Calculated properties

With rev-vdW-DF2, we obtain for Ga₄ZnCo₂Ge [P4₂/m, tetragonal] a total magnetic moment per atom of 0.00 Bohr magnetons per atom. Calculations on HfTi2Al [I4/mmm] with r²SCAN yield a total magnetic moment per atom of 0.00 Bohr magnetons per atom.